Simulation summary

HISS+SOC run on AlPd2Ta (space group P4/mmm), -1% isotropic strain within the (001) plane finished: calculated band gap E_g = 0.00 eV
DD-RSH-CAM run on CdTe3Zn2 (space group Cc) finished: calculated band gap E_g = 2.27 eV